Calculated properties

isotropic Eliashberg theory in r2SCAN run on LiPdCuGe (space group F-43m) finished: superconducting temperature by isotropic Eliashberg theory = 3.0 K
r2SCAN run on PbHfF6 (space group Cmme) finished: static permittivity = 17
LDA run on FeNi2P2 (space group P-4m2), compare: mixture finished: theoretical band gap in LDA = 0.00 eV
r2SCAN+U run on RbBaCoF6 (space group F-43m) finished: volume = 15 Å³ per atom
r2SCAN run on Ba2Pb(BO3)2 (space group C2/m) finished: density = 6.07 g/cm³, energy above competing phases = 26 meV/atom, cohesive energy = 5.94 eV/atom
r2SCAN run on RhSiP3 (space group P2_1) finished: density = 4.66 g/cm³, cohesive energy = 4.49 eV/atom, states at Fermi level = 0.265 per eV per atom
HSE06+D3 run on AgAuBr2 (space group Pccm) finished: theoretical band gap = 2.4 eV
r2SCAN run on TlAgF2 (space group Pmmn) finished: volume = 17 Å³ per atom
r2SCAN run on CaAg6P (space group Cmcm) finished: energy of formation = -0.3 eV per atom
PBEsol run on Th2IrN2 (space group I4/mmm) finished: resistivity at 300 K = 13 μΩ cm
r2SCAN with spin-orbit coupling run on rhombohedral Bi2Se3 (space group R-3m) finished: inversion energy by r2SCAN (negative if inverted) = -0.01 eV
r2SCAN run on Hf2SiO6 (space group Imm2) finished: volume = 11 Å³ per atom